Simulation summary

compound  symmetry  system  theory  remark  result
MgCdSe2  P-4m2  -  LDA  -  hole conductivity effective mass (directional harmonic mean) 0.292 m_e; energy relative to the composition-weighted average of CdSe and MgSe in their F-43m forms 4.290 meV/atom
MgGa2S2Se2  P1  -  r²SCAN  -  hole conductivity effective mass (directional harmonic mean) 0.849 m_e
ZrPtSSe3  Pm  sheet, 1 layer  r2SCAN+D3(BJ)  doubtful  hole conductivity effective mass (directional harmonic mean) 0.361 m_e
ordered CuBSTe0.5Se0.5  C2  -  SOGGA  doubtful  hole conductivity effective mass (directional harmonic mean) 0.406 m_e